First-principles data

DD-PBE0 on HSE06 geometries run on c-boron nitride, complex of a C-for-N substitution and an O-for-N substitution, charge +1, spin 1/2, about C1 symmetry, nucleus: B with 3 N at 1.53 to 1.54 Å and 1 C at 1.72 Å, 1.72 Å from the atom with the most spin finished: ¹¹B Fermi contact term A_iso = 21.0 MHz, axial part b of the boron-11 hyperfine tensor (where A∥ = a + 2b) = 15.6 MHz, ¹¹B quadrupolar coupling constant C_Q = 1.04 MHz, spin-up minus spin-down electron count in the atom's Voronoi cell = 0.137 electrons